Compound & Space group & Case & Method & Remark & Result & experiment \\
\hline
trigonal RbCrTeO$_6$ & P312, No. 149 & at 15 GPa & HSE06 & - & calculated band gap 2.58 eV & - \\
monoclinic CoAlCl$_6$ & C2/c, No. 15 & - & SCAN+rVV10 & doubtful & reciprocal of the direction-averaged inverse hole effective mass 2.898 m0 & - \\
quartz (silicon dioxide) & P3$_2$21, No. 154 & +2.4% shear strain between [11-20] and [0001] & LDA & - & E$_{strain}$ 1.153 meV per atom; τ 1.233 GPa & - \\
monoclinic Hg$_2$Tl$_4$SeS & P2/m, No. 10 & - & MACE-MPA-0 (machine-learned potential) & doubtful: it relaxed to a cell whose proportions differ from the given one's by over 8% & modulus of rigidity (Hill average) 3.92 GPa; VRH-averaged elastic modulus E 10.19 GPa; isotropic Poisson ratio (VRH) 0.299; polycrystalline P-wave velocity 1.329 km s⁻¹; polycrystalline shear wave velocity 0.711 km s⁻¹; Debye temperature derived from elastic moduli 71.88 K & - \\
rhombohedral MoNi$_3$ & R$\bar{3}$m, No. 166 & on the lattice of MoPd3 & EAM (force field) & - & modulus of rigidity (Hill average) 17.96 GPa; VRH-averaged elastic modulus E 49.76 GPa; elastic modulus C$_{11}$ 111.4 GPa; elastic modulus C$_{12}$ 64.23 GPa; elastic modulus C$_{13}$ 48.65 GPa; elastic modulus C$_{33}$ 105.9 GPa & - \\
monoclinic Co$_3$NiGe$_4$ & C2/m, No. 12 & - & LDA & - & N(E) within ~0.2 eV of E$_F$ 0.534 states/eV per atom & - \\
trigonal Zr$_3$VIn$_2$C$_2$ & P3m1, No. 156 & - & SevenNet-l3i5 (machine-learned potential) & - & heat of formation -0.60 eV per atom & - \\
monoclinic barium bismuth oxide & C2/m, No. 12 & -3% uniaxial strain along [001] & HSE06 & - & lattice parameter a 10.55 angstrom; cell parameter along the b axis 6.214 angstrom; unit-cell parameter c 5.997 angstrom; density ρ 8.052 g/cm^3; average nearest-neighbor distance 2.228 angstrom; shortest O–neighbor distance in the first coordination shell 2.094 angstrom & BaBiO3 (perovskite, C2/m): a = 4.354 Å (pseudo-cubic cell parameter of monoclinic crystal, powder x-ray diffraction, on the paper's own axes); unstrained BaBiO3 (orthorhombic): density = 7.88 g/cm³ \\
orthorhombic V$_4$Pd & Fmmm, No. 69 & - & HSE06 & without LO-TO splitting & top zone-centre optical mode 294 cm⁻¹ & - \\
Ba2TaPbO6 & P4/mmm & - & LAK & - & N(E) within ~0.2 eV of E$_F$ 0.077 states/eV per atom & - \\
LaLuSi2 & Amm2 & - & r2SCAN & - & heat of formation -0.75 eV per atom & - \\
Sr2RhCdN & P4/mmm & - & LDA & - & cell volume per atom 21.4 A^3/atom & - \\